crystal, symmetry, case, functional, remark, result
"hydroxylated monoclinic ZrO2(-111), with 4.5 bridging OH per nm²", -, "reaction O-H* + RuCpEt(CO)2 → O-Ru(C5H5)(CO)2* + C2H6 (RuCpEt(CO)2 = dicarbonyl(cyclopentadienyl)(ethyl)ruthenium), 1.33 nm² cell", HSE06-D3(BJ)//r²SCAN+rVV10, r2SCAN+rVV10 missed its lab check on barriers; the saddle may be that of another motion, activation barrier relative to the adsorbed state 1.80 eV; energy of the transition state with respect to the separated reactants 0.75 eV
rutile TiO2, -, "(110) film at +2% biaxial strain, space group Ima2, the ideal rutile cell's axes a ≤ b", DFT (PBEsol), the same calculation in PBEsol on the r2SCAN+rVV10 structure missed its lab check, optical dielectric constant along the a axis 6.97; ε∞ (E ∥ b) 6.97; high-frequency relative permittivity parallel to the c axis 8.46
"aminated monoclinic HfO2(001), with 3.8 bridging NH2 and 3.8 bridging OH per nm²", -, "O atom (bonded to H and C; donating an H bond to O) of intact adsorbed acetic acid, coverage 0.95 per nm²", r²SCAN on r²SCAN+rVV10 geometries, "the surface is metastable, as it has a lower form; at best metastable, as a reacted form is lower; a bond of the surface opens", "ground-state Bader charge of O -1.23 e; final-state Bader charge of O, including the core-hole charge -0.74 e; Bader electrons gained by the adsorbate upon core-hole creation (overestimates the charge transfer) 0.28"
Mo(110) with 5.4 Cl per nm² on its terrace, -, "etch step *MoCl2 + *Cl → MoCl3(g) (the Mo is an adatom, and takes Cl from the terrace), 1.12 nm² cell", transition-state theory on rev-vdW-DF2//r²SCAN+rVV10, not checked against measurements; a structure isn't fully relaxed; the products lie above the transition state, log10 of the rate constant for crossing the barrier (in s⁻¹) at 25 °C -2.3; log10 of the rate constant for crossing the barrier (in s⁻¹) at 250 °C 4.4; log10 of the rate constant for crossing the barrier (in s⁻¹) at 600 °C 7.9
theta-Al2O3, -, "aluminum-site vacancy, charge +1, spin 1, on the Al site with 4 O at a mean 1.77 Å, about C1 symmetry, nucleus: Al with 6 O at 1.84 to 2.00 Å, 1.89 Å from the atom with the most spin, mean of 2 alike", DD-PBE0 on HSE06 geometries, the state is in doubt, e²qQ/h of ²⁷Al 3.61 MHz; integrated spin magnetization in the atom's Voronoi volume -0.005 electrons
underdense amorphous InGaZnO4 of density 5.24 g/cm³, -, "O atom (neighbours Zn at 1.92 Å (which has 4 O), Zn at 2.11 Å (5 O), In at 2.12 Å (6 O), In at 2.16 Å (6 O)), defect-free, quenched sample 2, 1 eV broadening, energy scale calibrated to ZnO's measured peak", r²SCAN with half a core hole, such values missed their lab check; a learned potential made the glass, O K-edge XANES onset energy at σ = 0.25 Mb 531.73 eV; O K-edge XAS centroid (528–548 eV) 538.97 eV; O K-edge XAS peak position (1st of 2 peaks) 534.6 eV; hν at the 2nd of 2 O K-edge absorption maxima 539.5 eV
GaF3 (amorphous), -, "reaction GaCl2* + F* → Ga vacancy + GaFCl2(g) at a top Ga atom (originally bonded to 5 F), 1.39 nm² cell", RPBE//r²SCAN+rVV10, not checked against measurements; a state may be metastable; one site of one small amorphous model, etch product desorption energy 1.17 eV
bare Cu(111), -, "reaction Et2S → C2H5S* + C2H5* (Et2S = diethyl sulfide), 0.88 nm² cell", RPBE//r²SCAN+rVV10, r2SCAN+rVV10 missed its lab check on barriers; a structure isn't fully relaxed, activation barrier relative to the adsorbed state 1.60 eV; energy of the transition state with respect to the separated reactants 1.77 eV
otherwise H-terminated GaN(0001), -, "reaction GaCl(g) + NH2* → NH(GaHCl)* (insertion in a surface bond) at a surface Ga atom, H on three top atoms in four, a neighbouring Ga bears H, 1.05 nm² cell", r²SCAN+rVV10, not checked against measurements; the surface rearranged as it relaxed, ΔE_ads before reaction (negative if bound) -2.19 eV; energy change on going from the separated reactants to the product -1.02 eV
4H-SiC, P63mc, "interstitial Na, 4H polytype, charge +1, no free-carrier scattering, averaged over directions", HSE06 (partly with r²SCAN force constants) + T-matrix and Boltzmann transport, "the same calculation in r2SCAN missed its lab check on dopants that give free carriers; the defect's scattering is probably a little low; from a small supercell, whose images affect the defect strongly", "κ_lat(300 K) at a defect concentration of 1×10¹⁷ cm⁻³ 471 W m-1 K-1; lattice component of the thermal conductivity at 300 K with 1 × 10¹⁸ defects per cm³ 467 W m-1 K-1; 300 K lattice thermal conductivity at a defect density of 1E19 cm-3 437 W m-1 K-1; phonon thermal conductivity at 300 K and a defect density of 1 × 10²⁰ cm⁻³ 315 W m-1 K-1; κph (T = 300 K, n_def = 1 × 10²¹ cm⁻³) 152 W m-1 K-1"
alpha-quartz GeO2, P3121, Si on O's site, r2SCAN meta-GGA, this charge state isn't settled, "d_min(Si–O), q = +4 1.62 Å; off-centre displacement of the Si atom at charge +4 1.61 Å; d_min(Si–O), q = +3 1.62 Å; off-centre displacement of the Si atom at charge +3 1.55 Å; d_min(Si–O), q = +2 1.59 Å; off-centre displacement of the Si atom at charge +2 2.38 Å"
amorphous In-Ga-Zn-O (In:Ga:Zn = 1:4:1), -, "Zn atom (bonded to 4 O; 3.84 Å from the defect) at an O vacancy holding one H (charge -1; as H on metal; the missing O was bonded to 1 In and 2 Ga; nearest metals Ga at 1.5 Å, In at 1.6 Å, Ga at 2.3 Å, Ga at 3.3 Å and Zn at 3.6 Å)", LAK on r²SCAN geometries, "such values missed their lab check; a learned potential made the glass; metals trap two of the electrons, and in HSE06 such forms are almost never as stable as charge +1", C_Q(⁶⁷Zn) 29.9 MHz
"Si(100)-(2×1) with two H per dimer, one on each dimer atom", -, "reaction Si-H* + HfI4 → Si-I* + HfHI3, 1.18 nm² cell, gas at 10 Pa", transition-state theory on ωB97M-V//r²SCAN+rVV10, r2SCAN+rVV10 missed its lab check on sticking probabilities, "log10(net TOF / s⁻¹) at 150 °C, without competing reactions -7.4; log10(net TOF / s⁻¹) at 250 °C, without competing reactions -6.3; log10(net TOF / s⁻¹) at 350 °C, without competing reactions -5.6; log10(net TOF / s⁻¹) at 450 °C, without competing reactions -5.0"
amorphous SiO2 with 4.1 OH per nm², -, "Mo(CO)6 adsorbed on a full inhibitor layer of 2,2,6,6-tetramethyl-3,5-heptanedione (enol) (bound by Hthd + OH* → C11H19O2* + H2O; 1.4 per nm²), 1.45 nm² cell, gas at 10 Pa", transition-state theory on ωB97M-V//r²SCAN+rVV10, not checked against measurements; one patch of a glass that a learned potential made; the reference layer relaxed to a lower form; the slab has a lower form; with estimated vibrations, "log10 of the equilibrium fractional coverage by the intact molecule at 250 °C, ignoring reactions -7.1"
gas-phase ion-pair formation e⁻ + BMe2(NH3) → BMe2⁻ + NH3⁺ + e⁻, -, -, ωB97M-V//ωB97X-D3(BJ), not checked against measurements, thermochemical threshold at 0 K 10.85 eV
H at an interstitial site in amorphous In-Ga-Zn oxide (In:Ga:Zn = 2:3:1 at. ratio), -, "charge -1, as a hydroxyl whose O is bonded to Ga at 1.91 Å, In at 2.29 Å, In at 2.52 Å, with the next O 1.75 Å from H", r2SCAN meta-GGA, a learned potential made the glass; this method's wavenumbers just missed their lab check, "ω(O-H), harmonic stretch 3088 cm^-1; bond length d(O-H) 0.997 Å; q_Bader(H) 0.60 e"
an isolated pair of neutral N and S atoms, -, "lowest electronic state found, classical scattering by the repulsive part of the potential, by centre-of-mass energy", scalar-relativistic CCSD(T), not checked against measurements, diffusion cross-section Q⁽¹⁾ at E = 100 eV 2.00 Å²; diffusion cross-section Q⁽¹⁾ at E = 300 eV 1.10 Å²; diffusion cross-section Q⁽¹⁾ at E = 1000 eV 0.446 Å²; diffusion cross-section Q⁽¹⁾ at E = 3000 eV 0.174 Å²
hydroxylated cubic bixbyite Y2O3(111) with 3.1 bridging OH groups per nm², -, "reaction OH* + EtSH → SEt* + H2O (surface group's replacement), 1.94 nm² cell", rev-vdW-DF2//r²SCAN+rVV10, not checked against measurements, ΔE_ads before reaction (negative if bound) -0.74 eV
interstitial Ga in a-SiCN:H with 21 at.% H, -, mean over cells' lowest sites, DD-PBE0 on r²SCAN geometries, not checked against measurements; the glass is a bond-switching model; the guest binds to a flaw of the glass in some cells, transition level (3+/+) above Ev 1.11 eV; donor level (+/0) above Ev 2.43 eV
pair of neutral C and Ti atoms in vacuum, -, "lowest electronic state found, head-on collision, by centre-of-mass energy", scalar-relativistic PBE0, not checked against measurements, classical turning point at 1 eV 1.221 Å; classical turning point at 3 eV 1.171 Å; classical turning point at 10 eV 1.061 Å; classical turning point at 30 eV 0.908 Å; classical turning point at 100 eV 0.710 Å; classical turning point at 300 eV 0.523 Å
Mo2C, "Pbcn, orthorhombic", "nickel diffusing by the vacancy mechanism, on Mo's site, paired with a vacancy of Mo, axes a < c < b", RPBE on r²SCAN geometries, not checked against measurements; a lower path may be missing; activation energies built on it missed their lab check, "migration energy along [001] 2.79 eV; upper bound on the migration barrier within the (010) plane 2.79 eV; upper bound on the 3D migration barrier 2.86 eV; E_saddle,max (solute hops) − E_min (solute–vacancy pair) 1.56 eV"
wurtzite GaN alloyed with Sc at 41.7% of the cation sites, -, "(0001) film at +2% biaxial strain, one quasi-random Ga28Sc20N48 cell, uniform polarization reversal through the layered hexagonal structure", r²SCAN+rVV10, this method missed its lab check; real films switch at far lower fields, "homogeneous-switching coercive field from the path's steepest slope, forward 14.9 MV/cm; intrinsic coercive field from max. dE/dP along the path, backward switching 15.0 MV/cm"
interstitial O in amorphous In-Ga-Zn oxide (In:Ga:Zn = 3:1:1), -, "at a site where it rests at charge 0 as a peroxide ion, with O bonded to Zn at 2.00 Å, In at 2.19 Å, In at 2.21 Å, and O bonded to In at 2.33 Å, In at 2.42 Å, Zn at 2.50 Å, In at 2.55 Å", HSE06 hybrid DFT, "a learned potential made the glass; not checked against measurements, and a related check on crystals missed; the RPA puts such levels lower in energy; one site in one model", transition level (0/2−) below Ec 0.72 eV
gas-phase dissociative electron attachment e⁻ + TiCl(OMe) → Ti(OMe) + Cl⁻, -, -, r²SCAN-D4//ωB97X-D3(BJ), not checked against measurements; a ground state's spin is unsure, thermochemical threshold at 0 K 1.73 eV
Zn/Si co-doped rocksalt AlN with 16.7% Zn and 16.7% Si on the cation sites, -, "stress-free, one quasi-random Al32Zn8Si8N48 cell", DFT-LDA, the same calculation in r2SCAN+rVV10 missed its lab check, ΔE relative to wurtzite 379.6 meV per formula unit
cluster of 6 In atoms on W(110), -, "lowest form found, unreacted with the surface", RPBE, "the same calculation in r2SCAN+rVV10 missed its lab check; a larger cell may hold a lower, longer shape", "Eb/n relative to isolated adatoms (positive = attractive) 0.15 eV; reaction energy for cluster(N) → cluster(N−1) + isolated adatom, all adsorbed 0.19 eV; mean adsorption energy per atom relative to free atoms (positive = exothermic) 2.71 eV; E_frag (4 + 2 atoms, fragments adsorbed) 0.26 eV; E_frag (3 + 3 atoms, fragments adsorbed) 0.33 eV"
ordered Ge0.25Si0.75, "P-4m2, tetragonal", "oxygen dopant on a germanium site, an ordered alloy", G0W0@r²SCAN + r²SCAN relaxation energies, not converged with the cell's size; not checked against measurements, acceptor ionization energy (0/−) 0.86 eV
gas-phase dissociative ionization e⁻ + MoMeF → MoMe + F⁺ + 2 e⁻, -, -, CCSD(T)//ωB97X-D3(BJ), not checked against measurements, thermochemical threshold at 0 K 22.48 eV
H_O in a-GaZnO (Ga:Zn = 1:5), -, "Fermi level at the conduction band minimum, against ½O2 and ½H2", DD-PBE0, "a learned potential made the glass; not checked against measurements; some of its traps are shallow in r2SCAN, and may ionise in a larger cell", SD of E_form over sites (charge state -1) 0.30 eV
adsorbate-free Ru(0001), -, "F atom (bonded to 3 Ru of the surface) of reacted SF4 (split into F3S (on Ru) and F (on Ru)), coverage 0.99 per nm²", r²SCAN on r²SCAN+rVV10 geometries, other products may be lower, "ground-state Bader charge of F -0.65 e; final-state Bader charge of F, including the core-hole charge -0.05 e; Bader electrons gained by the adsorbate upon core-hole creation (overestimates the charge transfer) 0.46"
"e + OsO4 → O + OsO3+ + 2e (dissociative ionization, gas phase)", -, -, PBE0-D3(BJ)//ωB97X-D3(BJ), not checked against measurements, thermochemical threshold at 0 K 15.61 eV
H3O⁺-assisted cleavage of the Si-Si bond in the silicon model cluster SiH(SiH3)2-SiH3 by HF in water, -, "3 further explicit waters, etchant at 1 mol/L, its parts already together, associative path", ωB97M-V/SMD//B3LYP-D4, this method missed its lab check, ΔEel(separated reactants → reactant complex) -20.2 kJ/mol; Eel(TS1) − Eel(separated reactants) for Si–F bond formation with 4 H transfers 89.4 kJ/mol; electronic energy ΔE of the addition intermediate referenced to the free reactants 65.7 kJ/mol; electronic energy of the second transition state relative to the separated reactants (Si-Si breaks and H transfer) 87.3 kJ/mol; electronic energy ΔE of the product complex referenced to the free reactants -89.9 kJ/mol